DFT results

Within RPBE on rescaled r2SCAN geometries, Cl bound to the Mo vacancy in MoN in Pnma (remark: not checked against measurements; the small cell strains the interstitial, raising its energy) is found to have a log10 of the vacancies per host atom needed to trap half of the Cl (100 °C) of -26.3, a log10 of the vacancies per host atom needed to trap half of the Cl (400 °C) of -14.8 and a log10 of the vacancies per host atom needed to trap half of the Cl (800 °C) of -9.4.